Simulation summary

DyPd2Cd (Fm-3m)
functional: a learned potential, quasi-harmonic to first order, on a structure that the potential relaxed and DFT didn't
αL (directional avg., 300 K, ML potential): 14.6 ppm/°C
average coefficient of linear thermal expansion between 300 and 1000 K from a machine-learned interatomic potential: 14.9 ppm/°C
MLIP-predicted mode-averaged Gruneisen parameter at room temperature: 2.23
thermal pressure coefficient at room temperature from a machine-learning potential: 4.83 MPa/K
axial thermal expansivity along a at room temperature using a machine-learned force field: 14.6 ppm/°C
coefficient of thermal expansion in the b direction at room temperature calculated with a machine learning interatomic potential: 14.6 ppm/°C

SnCdK2S4 (P2/m)
functional: PET-OMAD, quasi-harmonic to first order (on a structure that the potential relaxed and DFT didn't)
αL (directional avg., 300 K, ML potential): 19.3 ppm/°C
MLIP-predicted mode-averaged Gruneisen parameter at room temperature: 1.54